Ta2Ru3Pt3 in Pmmm; r²SCAN; permittivity at 633 nm (ε1) 19; permittivity at 633 nm (ε2) 39